Task: estimate the HSE06 on r²SCAN geometries result for an In atom (bonded to 5 O at 2.08 to 2.38 Å) in indium gallium oxide (amorphous, 2 In per 1 Ga) (no defects, quench #5) (remark: such values missed their lab check, which had only other elements; a learned potential made the glass).
Answer: C_Q(¹¹⁵In) 249 MHz

Task: estimate the HSE06 on r²SCAN geometries result for an In atom (with a share of the trapped electrons; neighbours O at 2.10, 2.25, 2.26 and 2.44 Å; nearest metal In at 3.04 Å; 1.68 Å from the defect) at an O vacancy (charge 0; the missing O was bonded to 4 In; nearest metals In at 1.7 Å, In at 2.3 Å, In at 2.6 Å, In at 2.7 Å and Ga at 2.9 Å) in indium gallium oxide (amorphous, 3 In per 1 Ga) (remark: such values missed their lab check, which had only other elements; a learned potential made the glass; it may ionize in a larger cell; the sign means little, as η is near 1).
Answer: C_Q(¹¹⁵In) 229 MHz and EFG tensor asymmetry 0.86

Q: What does HSE06 on r²SCAN geometries give for an In atom (neighbours O at 2.06, 2.10, 2.16 and 2.20 Å; H at 1.92 Å; nearest metal Zn at 2.93 Å; 1.92 Å from the defect) at an O vacancy holding one H (charge +1; as H on metal; the missing O was bonded to 3 In and 1 Zn; nearest metals In at 2.1 Å, Zn at 2.4 Å, In at 2.6 Å, In at 2.7 Å and In at 3.0 Å) in indium zinc oxide (amorphous, 2 In per 1 Zn) (remark: such values missed their lab check, which had only other elements; a learned potential made the glass; includes a lasting rearrangement of the glass)?
A: The C_Q(¹¹⁵In) is -189 MHz and the EFG tensor asymmetry is 0.75.

Task: estimate the HSE06 on r²SCAN geometries result for an In atom (bonded to 5 O at 2.11 to 2.26 Å) in amorphous In-Ga-Zn oxide (In:Ga:Zn = 3:1:1) (defect-free, quenched sample 6) (remark: such values missed their lab check, which had only other elements; a learned potential made the glass).
Answer: C_Q(¹¹⁵In) 346 MHz

Q: What does DFT (r2SCAN) give for an In atom (bonded to 5 O at 2.05 to 2.21 Å) in indium zinc oxide (amorphous, 5 In per 1 Zn) (no defects, quench #7) (remark: such values missed their lab check, which had only other elements; a learned potential made the glass; the sign means little, as η is near 1)?
A: The C_Q(¹¹⁵In) is 132 MHz and the EFG tensor asymmetry is 0.96.

Task: estimate the HSE06 on r²SCAN geometries result for an In atom (bonded to 6 O at 2.08 to 2.39 Å) in indium gallium oxide (amorphous, 1 In per 2 Ga) (no defects, quench #6) (remark: such values missed their lab check, which had only other elements; a learned potential made the glass).
Answer: C_Q(¹¹⁵In) 235 MHz

Task: estimate the DFT (r2SCAN) result for an In atom (bonded to 6 O at 2.02 to 2.55 Å) in amorphous 5:1:3 indium-gallium-zinc oxide (no defects, quench #5) (remark: such values missed their lab check, which had only other elements; a learned potential made the glass).
Answer: C_Q(¹¹⁵In) -200 MHz and EFG tensor asymmetry 0.26

Task: estimate the LAK on r²SCAN geometries result for an In atom (bonded to 5 O; 3.44 Å from the defect) at an O vacancy holding two H (charge +2; as one H on metal and a hydroxyl; the missing O was bonded to 4 Zn; nearest metals Zn at 1.9 Å, Zn at 1.9 Å, Zn at 2.0 Å, Zn at 2.0 Å and Ga at 3.6 Å) in amorphous In-Ga-Zn oxide (In:Ga:Zn = 5:1:6) (remark: such values missed their lab check, which had only other elements; a learned potential made the glass; the sign means little, as η is near 1).
Answer: C_Q(¹¹⁵In) -131 MHz

Task: estimate the DFT (r2SCAN) result for an In atom (bonded to 5 O at 2.08 to 2.21 Å) in amorphous 2:1:3 indium-gallium-zinc oxide (no defects, quench #7) (remark: such values missed their lab check, which had only other elements; a learned potential made the glass).
Answer: C_Q(¹¹⁵In) 217 MHz and EFG tensor asymmetry 0.09

Q: What does HSE06 on r²SCAN geometries give for an In atom (bonded to 4 O; 3.68 Å from the defect) at an O vacancy holding two H (charge +2; as one H on metal and a hydroxyl; the missing O was bonded to 1 In and 3 Zn; nearest metals Zn at 1.7 Å, In at 1.9 Å, Zn at 2.2 Å, Zn at 2.7 Å and In at 3.3 Å) in indium zinc oxide (amorphous, 1 In per 2 Zn) (remark: such values missed their lab check, which had only other elements; a learned potential made the glass; the sign means little, as η is near 1)?
A: The C_Q(¹¹⁵In) is 193 MHz.

Task: estimate the DFT (r2SCAN) result for an In atom (bonded to 6 O; 2.61 Å from the defect) at two interstitial H from a split H2 (charge 0; as one H on metal and a hydroxyl; the metals nearest to either H are In at 1.7 Å, Zn at 2.5 Å, Ga at 2.6 Å, In at 2.6 Å and Ga at 3.0 Å) in amorphous 2:1:1 indium-gallium-zinc oxide (remark: such values missed their lab check, which had only other elements; a learned potential made the glass; the structure isn't a minimum in HSE06; the sign means little, as η is near 1).
Answer: C_Q(¹¹⁵In) 83 MHz and EFG tensor asymmetry 0.96

Q: What does HSE06 on r²SCAN geometries give for an In atom (bonded to 5 O; 2.26 Å from the defect) at an O vacancy with one H 3.6 Å away (charge -1; as H on metal; the missing O was bonded to 3 In and 1 Zn; the metals nearest to the vacant site are In at 1.7 Å, In at 2.0 Å, In at 2.3 Å, In at 3.5 Å and In at 3.9 Å) in amorphous 10:1:1 indium-gallium-zinc oxide (remark: such values missed their lab check, which had only other elements; a learned potential made the glass; it may ionize in a larger cell; metals trap two of the electrons, and in HSE06 such forms are almost never as stable as charge +1)?
A: The C_Q(¹¹⁵In) is 311 MHz.